Computed values

Q: What does scalar-relativistic MP2 give for the Li + Li system (two neutral atoms in free space) (spin-polarized (unrestricted), lowest state found) (remark: unlike r2SCAN's)?
A: The N↑ − N↓ at 0.5 Å separation is 0.00 and the N↑ − N↓ at 0.6 Å separation is 0.00.

Task: estimate the HSE06 on r2SCAN geometries result for a Ga atom (bonded to 4 O at 1.81 to 1.87 Å) in a-InGaZnO4 (cooling rate 270 K/ps) (non-defective cell, melt-quench realization 1) (remark: such values missed their lab check; a learned potential made the glass).
Answer: C_Q(⁷¹Ga) -8.3 MHz

Task: estimate the r2SCAN ΔSCF on r2SCAN+rVV10 geometries result for a C atom (in C8H8O2Ru; bonded to H, 2 C and Ru; C-C 1.43 to 1.51 Å, C-Ru 2.23 Å; one of 2 alike) of the adsorbed product of the step Ru(chd)(CO)3 → Ru(chd)(CO)2* + CO (chd = 1,3-cyclohexadiene) on β-Si3N4 (0001) facet functionalized with NH2 at 6.0/nm² and NH at 6.0/nm² (surface coverage 0.67 nm⁻²) (remark: its lab check passed, but had no case like this; the product may have lower forms).
Answer: EB(C 1s) (adsorbate-free surface E_vac = 0, calibrated to one experimental line) 287.98 eV

Task: estimate the PBE0-D3(BJ) result for the gas-phase reaction BMeCl2 → BCl2 + Me (remark: not checked against measurements).
Answer: reaction enthalpy for bond cleavage at 298 K 432.6 kJ mol⁻¹ and reaction entropy change at 298 K, 1 bar 156 J/(mol K)

Q: What does PBE0-D3(BJ) give for gaseous Ga(dmae) (dmae: 2-dimethylaminoethoxo)?
A: The Ga-L bond length (L bound through O) is 1.858 angstrom, the Ga-L bond length (L bound through N) is 2.426 angstrom, the intrinsic atomic orbital (IAO) charge of the central Ga atom is 0.32 e and the Bader charge of the central Ga atom is 0.65 e.

Task: estimate the HSE06 on r2SCAN geometries result for an In atom (bonded to 6 O; 3.28 Å from the defect) at interstitial H (charge -1; as H on metal; nearest metals Ga at 1.5 Å, Ga at 2.6 Å, Ga at 2.9 Å, In at 2.9 Å and In at 3.3 Å) in amorphous In-Ga oxide (In:Ga = 2:1) (remark: such values missed their lab check, which had only other elements; a learned potential made the glass; usually not the lowest form at this charge; includes a lasting rearrangement of the glass).
Answer: nuclear quadrupole interaction constant C_Q(¹¹⁵In) 123 MHz

Task: estimate the RPBE//rev-vdW-DF2 result for *CF3C(O)CHC(CF)O → *CC(O)CHC(CF3)O + *F over Ru(0001) (remark: not checked against measurements).
Answer: ΔrE for separately adsorbed species -0.73 eV

Q: What does RPBE give for F at the Ir(111)/β-Si3N4(0001) coincidence interface (area per solute 1.60 nm², supercell with 25:3 surface cells, rotation angle 30°, in-plane strains in Si3N4 of 3.2% and 3.2%) (remark: the same calculation in r2SCAN missed its lab check; an idealized interface, with no sites tried inside the Si3N4; includes a transfer of charge that parted faces wouldn't have)?
A: The change in Griffith work of interfacial separation per solute atom (Rice-Wang, negative if embrittling), solute on the Si3N4 fracture surface is -2.41 eV.

Q: What does r2SCAN+rVV10 give for the reaction Si-H + H2O → Si-OH + H2 of one molecule with one Si-H bond in a-SiCN:H (21 at.% H, Si46N32C26H28) (at a 1.48 Å scissile bond chosen as representative, where the attacked silicon has 1 H, 1 N and 2 C ligands and the leaving hydrogen binds 1 Si) (remark: the glass is a bond-switching model; this glass's gap and easiest reactions may be those of defects)?
A: The ZPE correction to the energy of the reactant complex (relative to the isolated molecule and pristine glass) is 0.07 eV, the ΔE_ZPE at the TS (vs. free gas + empty glass) is -0.02 eV and the ZPE correction to the reaction energy (relative to the free gas and the empty glass, by-product removed to the gas phase) is -0.15 eV.

Q: What does TASK on r2SCAN+rVV10 geometries give for 2H-MoS2:Re (P63/mmc, 12.5% Mo-site substitution, [Re] = 2.3×10²¹ cm⁻³) (ordered uncharged dopants in a bulk layered crystal, r2SCAN+rVV10-optimized lattice of the undoped material, spin-orbit effects ignored) (remark: not checked against measurements)?
A: The dopant-induced VB edge shift (host-core reference) is -0.097 eV, the band-unfolding weight of the VBM state is 98 %, the Re character of the VBM is 5.7 %, the ΔEC on doping (host-core aligned) is -0.122 eV, the Bloch spectral weight of the CB edge is 94 % and the Re character of the CBM is 14 %.

Q: What does HSE06-D3(BJ)//r2SCAN+rVV10 give for the reaction Al* + F* + CH4(g) → Al(CH3)* + HF(g) at a top Al atom (originally bonded to 2 O and 2 F) on a-Al2O3 surface, F surface density 7.2 nm⁻² (1.11 nm² supercell) (remark: not checked against measurements; one patch of a glass that a learned potential made; the surface is metastable, as it has a lower form)?
A: The reaction energy for uptake of the ligand is 1.74 eV.

Q: What does r2SCAN with HSE06 band edges give for the Ru interstitial (Ru_i) in α-aluminium trifluoride (remark: a lower state may be missing; the carriers may be the host's own; a charge may not be stable; the guest may have taken a host atom's site; a further charge may be stable)?
A: The most positive thermodynamically stable charge state is 4 e.

Q: What does PBE0-D3(BJ)//ωB97X-D3(BJ) give for the association complex formed by MoF6 and Al(CH3)3 in the gas phase before they exchange ligands to yield Mo(CH3)F5 and Al(CH3)2F (multiplicity = 1) (remark: not checked against measurements)?
A: The ΔH_298 with respect to the isolated reactants is -19.0 kJ mol⁻¹.

Task: estimate the PBEsol + Boltzmann transport with a constant mean free path result for L12 Cu3Au (Pm-3m) (r2SCAN structure) (remark: not checked against measurements).
Answer: orbital MR (B ⊥ I, Bλ = 100 T nm, three-axis average) 2.4 %, orbital MR (B ⊥ I, Bλ = 1000 T nm, three-axis average) 44 %, orbital LMR at B × MFP = 100 T nm (mean of three axes) 0.47 % and orbital LMR at B × MFP = 1000 T nm (mean of three axes) 8.8 %

Task: estimate the PBEsol result for Si substituting for Al at the Σ5 (310)[001] symmetric tilt grain boundary in CsCl-type NiAl (one solute atom per 0.78 nm²) (remark: not checked against measurements).
Answer: Rice-Wang strengthening energy per solute atom (positive = strengthening, negative = embrittling), solute in its most stable site on either fracture surface -0.26 eV

Task: estimate the ωB97M-V/SMD//B3LYP-D4 with no outer waters result for aqueous [Ge(C4H4O6)(OH)2(H2O)] (trigonal bipyramidal, singlet, ligand bound by 1 alcohol O and 1 carboxyl O, protonated at alcohol O and carboxyl O; ligand, in any protonation state: L-tartrate).
Answer: Wiberg bond order from Ge to the ligand's alcohol O 0.68, Wiberg bond order of the Ge–O(carboxyl) bond 0.52, Wiberg bond index (WBI) between Ge and the hydroxo ligand 0.78 and Wiberg bond index between germanium and the aqua ligand 0.34